Computed values

LDA gives a Mo_V center in V3S4 (P63/m, No. 176) (1 in 12) a density of electronic states g(E) within roughly 0.4 eV on either side of the Fermi level of 0.545 states/eV per atom.
r2SCAN gives a S_N center (site 3 of 3) in α-P3N5 (C2/c, No. 15) (1 in 30) (remark: doubtful: two programs disagree under PBEsol) a ΔE_sub of 4.2 eV.
HSE06 predicts that a neutral v_Al center (site 6 of 8) in ordered AlAs0.875Sb0.125 (Cm, No. 8) (32-atom cell) has a calculated largest spacing between adjacent energy levels near the Fermi level of 1.332 eV and a calculated energy of the lowest unoccupied state relative to the highest occupied state of 0.000 eV.
LDA gives In4Se3S2 (C2/m, No. 12) (remark: doubtful: it includes the strain energy of another functional's geometry) an enthalpy of formation of -0.6 eV/atom.